According to r2SCAN, RhSn₂ (I4/mcm, No. 140) (spin-restricted) has a formation energy of -0.36 eV/atom.
At the r2SCAN level, RbCu₄S₃ (P4/mmm, No. 123) shows a magnetic moment of 0.00 μB/atom.